{"compound": "PF3* → PF2* + F* on Al/Co-terminated CoAl(110)", "method": "optB88-vdW//rev-vdW-DF2", "remark": "the same calculation in rev-vdW-DF2 missed its lab check", "forward activation barrier from the adsorbed reactant [eV]": 0.75, "E_a,app (from the gas-phase reactant) [eV]": -1.15}
{"compound": "the aqueous cleavage of the Ge-Ge bond of GeH(GeH3)(SiH3)-GeH3 (a cluster model of SiGe) by HF2⁻", "system": "3 further explicit waters, etchant at 1 mol/L, an alternative to the lowest path found, direct path with no adduct", "method": "ωB97M-V/C-PCM//B3LYP-D4", "remark": "this method missed its lab check; ωB97M-V's barriers for Ge and SiGe are far above those from measured etch rates", "activation free energy at 25 °C (largest rise from the reactants or any earlier minimum) [kJ mol⁻¹]": 168.6}
{"compound": "cubic In2O3 (Ia-3) doped with 1.9×10²¹ cm⁻³ Mo (6.25% of the In sites)", "system": "neutral impurity under periodic boundary conditions, site surrounded by 6 O, site-symmetry group -3, cell held at the undoped r2SCAN lattice, without spin-orbit coupling", "method": "TASK on r²SCAN geometries", "remark": "not checked against measurements; another form is close in energy, and other methods may prefer it", "conduction band velocity normalized to the undoped band's at the level one electron per dopant would reach (corrected for the dopant array's band folding)": 0.97, "unfolded conduction-band spectral weight at the Fermi level expected for one electron per dopant [%]": 95, "relative Mo weight in conduction-band states at the one-electron-per-dopant filling level [%]": 2.0, "projection of the pristine host conduction band onto the atom the dopant replaces, at the Fermi energy assuming one electron per dopant [%]": 3.4}
{"compound": "diamond cubic Si", "space_group": "Fd-3m", "system": "Ge–Co complex (Ge_Si–Co_i), charge +1, spin 1, about C2v symmetry, nucleus: Si with 4 Si at 2.36 to 2.39 Å and 1 Co at 2.75 Å, 2.75 Å from the atom with the most spin, mean of 4 alike", "method": "HSE06 hybrid DFT", "spin-up minus spin-down electron count in the atom's Voronoi cell [electrons]": -0.007, "l = 0 projected spin population in the atom's PAW sphere [electrons]": 0.002, "p-orbital spin population in the atom's PAW sphere [electrons]": -0.005, "atomic d spin population ρ_d (PAW sphere) [electrons]": 0.002}